With DFT-r2SCAN, we obtain for beta-brass (CuZn) (pressure: 8 GPa) a N(E) within ~0.2 eV of EF of 0.229 states/eV per atom, an average Fermi velocity of 14.13 10⁵ m/s, a Drude plasma energy ħω_p averaged over directions of 10.06 eV and a (ρλ)_avg over directions of 6.918 10⁻¹⁶ Ω m².